Computed values

Formula, Case, Functional, Remark, Tensile (+) or compressive (−) surface stress along the cell's 6.73 Å axis [N/m], Surface stress perpendicular to the 6.73 Å cell edge (tensile positive) [N/m], Absolute shear surface stress along the 6.73 Å lattice vector [N/m]
freestanding (-111)-oriented monoclinic Hf0.5Zr0.5O2 (P21/c) thin film with a thickness of 8 cation layers, "hafnium and zirconium occupying alternate planes, 4 H2O added to each face of the 44 Å² cell", r²SCAN+rVV10, not checked against measurements, 1.17, 1.70, 0.09